- CsSrP (P4/nmm, #129): hybrid DFT (HSE06) bulk modulus 21 GPa